Relaxed structures from a DFT study of the reaction GeH3SiH3(g) → GeH3* + SiH3* (dissociative adsorption) at the two atoms of one dimer (bare Si and bare Si) on otherwise H-covered Si(001)-2×1

They can include metastable forms, forms that only their symmetry keeps from distorting, and reference structures, such as a clean host or a free molecule. Many lattices were held, and may come from another functional. Learned potentials proposed many of the starting structures, and made any amorphous part.

A slab (1 Ge, 52 H and 113 Si atoms), relaxed in r2SCAN+rVV10 with the first 64 atoms held:
166
Lattice="15.3748 0 0 0 15.3748 0 0 0 27.5" pbc="T T F"
H 1.922 0.789 6
H 5.766 0.789 6
H 9.609 0.789 6
H 13.453 0.789 6
H 1.922 3.055 6
H 5.766 3.055 6
H 9.609 3.055 6
H 13.453 3.055 6
H 1.922 4.633 6
H 5.766 4.633 6
H 9.609 4.633 6
H 13.453 4.633 6
H 1.922 6.899 6
H 5.766 6.899 6
H 9.609 6.899 6
H 13.453 6.899 6
H 1.922 8.476 6
H 5.766 8.476 6
H 9.609 8.476 6
H 13.453 8.476 6
H 1.922 10.742 6
H 5.766 10.742 6
H 9.609 10.742 6
H 13.453 10.742 6
H 1.922 12.32 6
H 5.766 12.32 6
H 9.609 12.32 6
H 13.453 12.32 6
H 1.922 14.586 6
H 5.766 14.586 6
H 9.609 14.586 6
H 13.453 14.586 6
Si 1.922 1.922 6.968
Si 5.766 1.922 6.968
Si 9.609 1.922 6.968
Si 13.453 1.922 6.968
Si 1.922 5.766 6.968
Si 5.766 5.766 6.968
Si 9.609 5.766 6.968
Si 13.453 5.766 6.968
Si 1.922 9.609 6.968
Si 5.766 9.609 6.968
Si 9.609 9.609 6.968
Si 13.453 9.609 6.968
Si 1.922 13.453 6.968
Si 5.766 13.453 6.968
Si 9.609 13.453 6.968
Si 13.453 13.453 6.968
Si 0 1.922 8.327
Si 3.844 1.922 8.327
Si 7.687 1.922 8.327
Si 11.531 1.922 8.327
Si 0 5.766 8.327
Si 3.844 5.766 8.327
Si 7.687 5.766 8.327
Si 11.531 5.766 8.327
Si 0 9.609 8.327
Si 3.844 9.609 8.327
Si 7.687 9.609 8.327
Si 11.531 9.609 8.327
Si 0 13.453 8.327
Si 3.844 13.453 8.327
Si 7.687 13.453 8.327
Si 11.531 13.453 8.327
Si 3.877 0 9.683
Si 7.657 0 9.683
Si 11.566 0 9.681
Si 15.343 0 9.682
Si 3.874 3.844 9.683
Si 7.652 3.842 9.678
Si 11.564 3.843 9.682
Si 15.337 3.845 9.685
Si 3.876 7.687 9.683
Si 7.662 7.687 9.685
Si 11.567 7.687 9.686
Si 15.338 7.688 9.685
Si 3.874 11.53 9.683
Si 7.653 11.533 9.678
Si 11.566 11.532 9.68
Si 15.337 11.53 9.685
Si 9.605 3.842 10.945
Si 9.608 11.534 10.943
Si 1.922 -0.001 10.955
Si 9.612 0.001 10.954
Si 1.919 3.844 10.955
Si 1.92 7.687 10.954
Si 9.613 7.689 10.964
Si 1.919 11.53 10.955
Si 5.767 0.001 11.122
Si 13.455 -0.002 11.121
Si 5.765 3.841 11.121
Si 13.448 3.851 11.13
Si 5.77 7.687 11.119
Si 13.453 7.688 11.133
Si 5.765 11.532 11.12
Si 13.449 11.522 11.132
Si 1.922 1.922 12.268
Si 9.612 1.924 12.263
Si 1.919 5.766 12.269
Si 9.644 5.759 12.27
Si 1.918 9.608 12.269
Si 9.644 9.62 12.269
Si 1.922 13.452 12.269
Si 9.616 13.451 12.26
Si 5.768 1.922 12.525
Si 13.453 1.921 12.519
Si 5.761 5.766 12.521
Si 13.434 5.77 12.54
Si 5.761 9.607 12.519
Si 13.431 9.604 12.544
Si 5.766 13.453 12.522
Si 13.452 13.451 12.522
Si 7.8 9.645 13.744
Si 7.802 13.456 13.749
Si 0.109 1.922 13.761
Si 3.735 1.921 13.761
Si 7.803 1.922 13.76
Si 11.424 1.925 13.755
Si 7.799 5.725 13.75
Si 0.105 5.768 13.761
Si 3.732 5.765 13.763
Si 11.411 5.836 13.803
Si 11.407 9.536 13.81
Si 0.104 9.606 13.762
Si 3.732 9.608 13.761
Si 11.422 13.444 13.762
Si 0.11 13.451 13.761
Si 3.735 13.453 13.761
Si 8.699 7.686 14.676
Si 0.718 -0.001 14.978
Si 3.126 0 14.979
Si 10.818 -0.001 14.972
Si 0.717 3.846 14.978
Si 3.124 3.842 14.979
Si 8.441 3.83 14.989
Si 10.85 3.86 14.968
Si 0.717 7.686 14.985
Si 3.126 7.688 14.981
Si 0.719 11.528 14.979
Si 3.127 11.53 14.979
Si 8.427 11.549 14.979
Si 10.835 11.51 14.977
Si 8.411 15.373 14.974
Si 10.995 7.681 15.262
H 7.817 7.58 16.25
H 0.186 0 16.373
H 3.66 0 16.373
H 11.349 0.002 16.368
H 0.188 3.843 16.374
H 3.66 3.843 16.373
H 7.882 3.843 16.375
H 11.374 3.822 16.367
H 0.181 7.683 16.378
H 3.671 7.69 16.372
H 0.191 11.532 16.375
H 3.666 11.526 16.372
H 11.336 11.54 16.385
H 7.859 11.559 16.361
H 7.873 15.368 16.367
H 9.008 9.43 17.307
Si 8.308 8.165 17.604
H 9.739 5.286 17.8
H 7.003 8.454 18.26
Ge 9.591 6.505 18.697
H 10.955 7.063 19.069
H 8.838 6.107 19.968

A slab (1 Ge, 52 H and 113 Si atoms), relaxed in r2SCAN+rVV10 with the first 64 atoms held:
166
Lattice="15.3748 0 0 0 15.3748 0 0 0 27.5" pbc="T T F"
H 1.922 0.789 6
H 5.766 0.789 6
H 9.609 0.789 6
H 13.453 0.789 6
H 1.922 3.055 6
H 5.766 3.055 6
H 9.609 3.055 6
H 13.453 3.055 6
H 1.922 4.633 6
H 5.766 4.633 6
H 9.609 4.633 6
H 13.453 4.633 6
H 1.922 6.899 6
H 5.766 6.899 6
H 9.609 6.899 6
H 13.453 6.899 6
H 1.922 8.476 6
H 5.766 8.476 6
H 9.609 8.476 6
H 13.453 8.476 6
H 1.922 10.742 6
H 5.766 10.742 6
H 9.609 10.742 6
H 13.453 10.742 6
H 1.922 12.32 6
H 5.766 12.32 6
H 9.609 12.32 6
H 13.453 12.32 6
H 1.922 14.586 6
H 5.766 14.586 6
H 9.609 14.586 6
H 13.453 14.586 6
Si 1.922 1.922 6.968
Si 5.766 1.922 6.968
Si 9.609 1.922 6.968
Si 13.453 1.922 6.968
Si 1.922 5.766 6.968
Si 5.766 5.766 6.968
Si 9.609 5.766 6.968
Si 13.453 5.766 6.968
Si 1.922 9.609 6.968
Si 5.766 9.609 6.968
Si 9.609 9.609 6.968
Si 13.453 9.609 6.968
Si 1.922 13.453 6.968
Si 5.766 13.453 6.968
Si 9.609 13.453 6.968
Si 13.453 13.453 6.968
Si 0 1.922 8.327
Si 3.844 1.922 8.327
Si 7.687 1.922 8.327
Si 11.531 1.922 8.327
Si 0 5.766 8.327
Si 3.844 5.766 8.327
Si 7.687 5.766 8.327
Si 11.531 5.766 8.327
Si 0 9.609 8.327
Si 3.844 9.609 8.327
Si 7.687 9.609 8.327
Si 11.531 9.609 8.327
Si 0 13.453 8.327
Si 3.844 13.453 8.327
Si 7.687 13.453 8.327
Si 11.531 13.453 8.327
Si 3.876 0 9.683
Si 7.654 0 9.683
Si 11.564 0 9.683
Si 15.342 0 9.683
Si 3.876 3.844 9.683
Si 7.653 3.843 9.681
Si 11.564 3.843 9.681
Si 15.342 3.844 9.682
Si 3.875 7.687 9.683
Si 7.654 7.687 9.683
Si 11.563 7.687 9.683
Si 15.342 7.687 9.683
Si 3.876 11.531 9.683
Si 7.653 11.532 9.681
Si 11.566 11.532 9.68
Si 15.343 11.531 9.682
Si 9.61 11.534 10.948
Si 1.922 0 10.956
Si 9.609 -0.001 10.955
Si 1.921 3.844 10.956
Si 9.609 3.841 10.951
Si 1.921 7.687 10.957
Si 9.608 7.687 10.955
Si 1.922 11.531 10.956
Si 5.765 0 11.123
Si 13.453 0 11.123
Si 5.765 3.844 11.123
Si 13.453 3.843 11.122
Si 5.765 7.687 11.123
Si 13.452 7.687 11.123
Si 5.765 11.531 11.123
Si 13.454 11.532 11.122
Si 1.922 1.922 12.269
Si 9.609 1.922 12.267
Si 1.92 5.765 12.27
Si 9.606 5.761 12.265
Si 1.922 9.609 12.271
Si 9.61 9.615 12.26
Si 1.922 13.453 12.269
Si 9.609 13.452 12.267
Si 5.765 1.922 12.524
Si 13.453 1.921 12.523
Si 5.764 5.765 12.525
Si 13.452 5.764 12.523
Si 5.764 9.609 12.523
Si 13.453 9.61 12.522
Si 5.765 13.452 12.524
Si 13.453 13.452 12.523
Si 7.801 9.61 13.75
Si 0.11 1.921 13.762
Si 3.734 1.922 13.763
Si 7.798 1.92 13.76
Si 11.421 1.921 13.76
Si 0.107 5.764 13.764
Si 3.733 5.765 13.763
Si 7.798 5.763 13.76
Si 11.417 5.762 13.755
Si 0.107 9.61 13.763
Si 3.734 9.609 13.765
Si 11.419 9.611 13.754
Si 0.109 13.452 13.762
Si 3.733 13.453 13.763
Si 7.797 13.45 13.761
Si 11.421 13.451 13.761
Si 0.718 -0.001 14.98
Si 3.125 0 14.981
Si 10.813 -0.001 14.978
Si 0.718 3.843 14.982
Si 3.126 3.844 14.981
Si 8.405 3.841 14.981
Si 10.812 3.842 14.98
Si 0.716 7.687 14.977
Si 3.119 7.687 14.978
Si 8.405 7.69 14.977
Si 10.814 7.687 14.972
Si 0.716 11.531 14.981
Si 3.125 11.531 14.982
Si 8.405 11.528 14.979
Si 10.812 11.529 14.98
Si 8.406 15.373 14.979
H 0.183 -0.001 16.374
H 3.659 0 16.374
H 7.872 -0.001 16.373
H 11.347 -0.001 16.372
H 0.184 3.841 16.376
H 3.663 3.845 16.374
H 7.869 3.832 16.374
H 11.35 3.837 16.373
H 0.2 7.687 16.377
H 3.632 7.685 16.378
H 0.18 11.531 16.375
H 3.659 11.534 16.376
H 7.868 11.527 16.371
H 11.348 11.533 16.374
Si 7.545 7.765 17.145
H 6.065 7.886 17.08
H 13.183 7.586 17.184
Ge 11.657 7.682 17.189
H 7.898 6.535 17.9
H 8.092 8.943 17.868
H 11.259 8.961 17.926
H 11.103 6.491 17.97

A slab (1 Ge, 52 H and 113 Si atoms), relaxed in r2SCAN+rVV10 with the first 64 atoms held:
166
Lattice="15.3748 0 0 0 15.3748 0 0 0 27.5" pbc="T T F"
H 1.922 0.789 6
H 5.766 0.789 6
H 9.609 0.789 6
H 13.453 0.789 6
H 1.922 3.055 6
H 5.766 3.055 6
H 9.609 3.055 6
H 13.453 3.055 6
H 1.922 4.633 6
H 5.766 4.633 6
H 9.609 4.633 6
H 13.453 4.633 6
H 1.922 6.899 6
H 5.766 6.899 6
H 9.609 6.899 6
H 13.453 6.899 6
H 1.922 8.476 6
H 5.766 8.476 6
H 9.609 8.476 6
H 13.453 8.476 6
H 1.922 10.742 6
H 5.766 10.742 6
H 9.609 10.742 6
H 13.453 10.742 6
H 1.922 12.32 6
H 5.766 12.32 6
H 9.609 12.32 6
H 13.453 12.32 6
H 1.922 14.586 6
H 5.766 14.586 6
H 9.609 14.586 6
H 13.453 14.586 6
Si 1.922 1.922 6.968
Si 5.766 1.922 6.968
Si 9.609 1.922 6.968
Si 13.453 1.922 6.968
Si 1.922 5.766 6.968
Si 5.766 5.766 6.968
Si 9.609 5.766 6.968
Si 13.453 5.766 6.968
Si 1.922 9.609 6.968
Si 5.766 9.609 6.968
Si 9.609 9.609 6.968
Si 13.453 9.609 6.968
Si 1.922 13.453 6.968
Si 5.766 13.453 6.968
Si 9.609 13.453 6.968
Si 13.453 13.453 6.968
Si 0 1.922 8.327
Si 3.844 1.922 8.327
Si 7.687 1.922 8.327
Si 11.531 1.922 8.327
Si 0 5.766 8.327
Si 3.844 5.766 8.327
Si 7.687 5.766 8.327
Si 11.531 5.766 8.327
Si 0 9.609 8.327
Si 3.844 9.609 8.327
Si 7.687 9.609 8.327
Si 11.531 9.609 8.327
Si 0 13.453 8.327
Si 3.844 13.453 8.327
Si 7.687 13.453 8.327
Si 11.531 13.453 8.327
Si 3.877 0 9.684
Si 7.656 0 9.684
Si 11.564 0 9.683
Si 15.342 0 9.682
Si 3.873 3.843 9.682
Si 7.652 3.842 9.679
Si 11.566 3.843 9.681
Si 15.336 3.845 9.686
Si 3.874 7.687 9.682
Si 7.661 7.687 9.683
Si 11.569 7.687 9.683
Si 15.339 7.687 9.683
Si 3.873 11.531 9.682
Si 7.652 11.533 9.679
Si 11.566 11.532 9.681
Si 15.336 11.53 9.685
Si 9.607 3.836 10.944
Si 9.607 11.539 10.944
Si 1.921 0 10.955
Si 9.61 0 10.958
Si 1.919 3.844 10.955
Si 1.92 7.687 10.955
Si 9.614 7.687 10.956
Si 1.919 11.531 10.955
Si 5.767 0 11.125
Si 13.453 0 11.123
Si 5.764 3.84 11.12
Si 13.448 3.851 11.133
Si 5.768 7.687 11.115
Si 13.454 7.687 11.13
Si 5.764 11.534 11.12
Si 13.448 11.524 11.133
Si 1.92 1.922 12.269
Si 9.612 1.923 12.268
Si 1.918 5.765 12.269
Si 9.648 5.756 12.258
Si 1.918 9.609 12.269
Si 9.648 9.619 12.258
Si 1.92 13.452 12.269
Si 9.612 13.452 12.268
Si 5.766 1.923 12.526
Si 13.451 1.922 12.522
Si 5.761 5.767 12.514
Si 13.431 5.772 12.541
Si 5.761 9.607 12.514
Si 13.432 9.603 12.54
Si 5.767 13.452 12.527
Si 13.451 13.453 12.522
Si 7.804 5.731 13.73
Si 7.803 9.645 13.73
Si 0.107 1.923 13.762
Si 3.733 1.922 13.762
Si 7.8 1.923 13.763
Si 11.423 1.929 13.764
Si 0.102 5.768 13.761
Si 3.734 5.764 13.76
Si 11.407 5.843 13.801
Si 11.407 9.533 13.8
Si 0.102 9.607 13.761
Si 3.734 9.611 13.76
Si 11.423 13.446 13.764
Si 0.107 13.452 13.762
Si 3.733 13.453 13.762
Si 7.8 13.451 13.764
Si 8.694 7.688 14.669
Si 0.716 0 14.979
Si 3.123 0 14.98
Si 8.411 0 14.98
Si 10.818 0 14.976
Si 0.715 3.847 14.979
Si 3.123 3.843 14.979
Si 8.435 3.841 14.979
Si 10.842 3.87 14.969
Si 0.715 7.687 14.98
Si 3.122 7.687 14.971
Si 0.715 11.528 14.979
Si 3.123 11.532 14.979
Si 8.436 11.534 14.98
Si 10.843 11.505 14.969
Si 10.988 7.688 15.26
H 7.662 7.693 16.149
H 0.185 -0.001 16.374
H 3.658 0 16.374
H 7.876 0 16.375
H 11.348 0.001 16.373
H 0.187 3.844 16.375
H 3.659 3.848 16.373
H 11.35 3.845 16.375
H 7.878 3.867 16.366
H 0.191 7.687 16.378
H 3.662 7.688 16.365
H 0.187 11.53 16.375
H 3.659 11.529 16.373
H 7.879 11.505 16.367
H 11.351 11.53 16.374
Ge 8.01 7.645 17.715
H 8.866 6.397 17.869
H 8.832 8.905 17.948
H 5.166 6.362 18.311
H 5.133 8.799 18.423
Si 5.883 7.572 18.771
H 6.112 7.509 20.234

A slab (1 Ge, 52 H and 113 Si atoms), relaxed in r2SCAN+rVV10 with the first 64 atoms held:
166
Lattice="15.3748 0 0 0 15.3748 0 0 0 27.5" pbc="T T F"
H 1.922 0.789 6
H 5.766 0.789 6
H 9.609 0.789 6
H 13.453 0.789 6
H 1.922 3.055 6
H 5.766 3.055 6
H 9.609 3.055 6
H 13.453 3.055 6
H 1.922 4.633 6
H 5.766 4.633 6
H 9.609 4.633 6
H 13.453 4.633 6
H 1.922 6.899 6
H 5.766 6.899 6
H 9.609 6.899 6
H 13.453 6.899 6
H 1.922 8.476 6
H 5.766 8.476 6
H 9.609 8.476 6
H 13.453 8.476 6
H 1.922 10.742 6
H 5.766 10.742 6
H 9.609 10.742 6
H 13.453 10.742 6
H 1.922 12.32 6
H 5.766 12.32 6
H 9.609 12.32 6
H 13.453 12.32 6
H 1.922 14.586 6
H 5.766 14.586 6
H 9.609 14.586 6
H 13.453 14.586 6
Si 1.922 1.922 6.968
Si 5.766 1.922 6.968
Si 9.609 1.922 6.968
Si 13.453 1.922 6.968
Si 1.922 5.766 6.968
Si 5.766 5.766 6.968
Si 9.609 5.766 6.968
Si 13.453 5.766 6.968
Si 1.922 9.609 6.968
Si 5.766 9.609 6.968
Si 9.609 9.609 6.968
Si 13.453 9.609 6.968
Si 1.922 13.453 6.968
Si 5.766 13.453 6.968
Si 9.609 13.453 6.968
Si 13.453 13.453 6.968
Si 0 1.922 8.327
Si 3.844 1.922 8.327
Si 7.687 1.922 8.327
Si 11.531 1.922 8.327
Si 0 5.766 8.327
Si 3.844 5.766 8.327
Si 7.687 5.766 8.327
Si 11.531 5.766 8.327
Si 0 9.609 8.327
Si 3.844 9.609 8.327
Si 7.687 9.609 8.327
Si 11.531 9.609 8.327
Si 0 13.453 8.327
Si 3.844 13.453 8.327
Si 7.687 13.453 8.327
Si 11.531 13.453 8.327
Si 3.877 0 9.684
Si 7.657 0 9.682
Si 11.566 0 9.682
Si 15.343 0 9.681
Si 3.874 3.844 9.683
Si 7.652 3.843 9.679
Si 11.565 3.844 9.683
Si 15.336 3.846 9.687
Si 3.874 7.687 9.682
Si 7.662 7.687 9.682
Si 11.57 7.686 9.683
Si 15.339 7.687 9.684
Si 3.873 11.532 9.682
Si 7.653 11.532 9.678
Si 11.568 11.532 9.68
Si 15.337 11.529 9.686
Si 9.606 3.839 10.946
Si 9.61 11.542 10.941
Si 1.923 0 10.955
Si 9.611 -0.001 10.955
Si 1.92 3.845 10.956
Si 1.921 7.687 10.955
Si 9.616 7.686 10.955
Si 1.92 11.53 10.955
Si 5.769 0 11.123
Si 13.456 0 11.122
Si 5.766 3.842 11.12
Si 13.447 3.854 11.136
Si 5.769 7.686 11.114
Si 13.455 7.687 11.132
Si 5.765 11.535 11.117
Si 13.449 11.523 11.135
Si 1.923 1.922 12.269
Si 9.615 1.922 12.264
Si 1.92 5.766 12.272
Si 9.646 5.759 12.267
Si 1.92 9.609 12.27
Si 9.656 9.621 12.251
Si 1.923 13.453 12.269
Si 9.614 13.453 12.268
Si 5.769 1.923 12.524
Si 13.456 1.922 12.522
Si 5.762 5.768 12.518
Si 13.431 5.775 12.548
Si 5.759 9.607 12.509
Si 13.434 9.601 12.545
Si 5.769 13.452 12.524
Si 13.454 13.453 12.523
Si 7.801 5.733 13.744
Si 7.807 9.652 13.71
Si 0.112 1.923 13.764
Si 3.737 1.922 13.761
Si 7.804 1.921 13.757
Si 11.426 1.926 13.758
Si 0.105 5.769 13.765
Si 3.736 5.765 13.764
Si 11.405 5.845 13.812
Si 11.408 9.534 13.805
Si 0.106 9.606 13.763
Si 3.736 9.611 13.761
Si 11.425 13.446 13.762
Si 0.111 13.452 13.763
Si 3.737 13.453 13.76
Si 7.802 13.451 13.762
Si 8.707 7.7 14.644
Si 0.722 0 14.98
Si 3.129 0 14.979
Si 8.413 0 14.978
Si 10.82 0 14.974
Si 0.72 3.846 14.981
Si 3.128 3.842 14.98
Si 8.44 3.832 14.979
Si 10.847 3.863 14.968
Si 0.721 7.688 14.984
Si 3.128 7.689 14.978
Si 0.72 11.528 14.98
Si 3.128 11.532 14.979
Si 8.435 11.532 14.976
Si 10.842 11.508 14.97
Si 10.983 7.694 15.275
H 7.753 7.969 16.206
H 0.191 -0.001 16.375
H 3.665 0 16.372
H 7.877 0.003 16.372
H 11.349 0.003 16.37
H 0.192 3.842 16.377
H 3.665 3.844 16.374
H 7.883 3.836 16.366
H 11.362 3.825 16.37
H 0.197 7.689 16.382
H 3.669 7.692 16.372
H 0.192 11.531 16.376
H 3.665 11.53 16.372
H 7.875 11.491 16.36
H 11.348 11.534 16.375
H 6.273 6.168 16.814
Si 7.183 7.179 17.399
H 9.828 5.365 17.795
H 6.412 8.217 18.125
Ge 9.004 6.325 18.638
H 9.863 7.487 19.116
H 8.427 5.587 19.845
